DFT results

NbV2Ga2 in C2/m
functional: vdW-DF-C09
density of states within about 0.2 eV of the Fermi level: 0.585 states/eV per atom

Al12Si (001) in Im-3, thickness t = 11.4 Å
functional: PBEsol
density of states within about 0.2 eV of the Fermi level: 0.417 states/eV per atom

Ti4GaSn (11-20) in P-6m2, thickness t = 4.6 Å
functional: PBEsol
density of states within about 0.2 eV of the Fermi level: 1.550 states/eV per atom

MnNi3Ga2 in P-3m1
functional: LDA
density of states within about 0.2 eV of the Fermi level: 0.579 states/eV per atom
spin polarisation near the Fermi level: -24.63 %
largest spin moment on one atom: 3.510 μB

Ta2NbAl2, thin (100)-oriented layer, ~14 Å thick, indexed on the ordered crystal's axes
functional: HSE06
density of states within about 0.2 eV of the Fermi level: 0.448 states/eV per atom

ScNiSn in Pnma, (100) surface, 9.9 Å film
functional: LDA
density of states within about 0.2 eV of the Fermi level: 0.573 states/eV per atom

Ta5Sn in Cmmm
functional: PBEsol
density of states within about 0.2 eV of the Fermi level: 0.718 states/eV per atom
shear modulus (Hill average): 67.00 GPa
Young's modulus (Hill average): 180.4 GPa
Poisson's ratio (Hill average): 0.346
longitudinal speed of sound in a polycrystal: 4.267 km/s
transverse speed of sound in a polycrystal: 2.068 km/s

UNi2As2 in P4/nmm, (100) surface, 8.3 Å film
functional: PBEsol
density of states within about 0.2 eV of the Fermi level: 1.692 states/eV per atom
spin polarisation near the Fermi level: 71.19 %
largest spin moment on one atom: 1.962 μB

SrPd2ZnAl in I-4m2, (100) surface, 4.2 Å film
functional: HSE06
density of states within about 0.2 eV of the Fermi level: 0.250 states/eV per atom

WMo2Cr (110) in P4/mmm, thickness t = 6.5 Å
functional: r2SCAN
density of states within about 0.2 eV of the Fermi level: 0.878 states/eV per atom

WMoC2 (100) in Imm2, thickness t = 5.8 Å
functional: r²SCAN+rVV10
density of states within about 0.2 eV of the Fermi level: 0.512 states/eV per atom

Fe4Ni5 (100) in I4/mmm, thickness t = 15.0 Å
functional: r2SCAN
density of states within about 0.2 eV of the Fermi level: 0.868 states/eV per atom
largest spin moment on one atom: 3.226 μB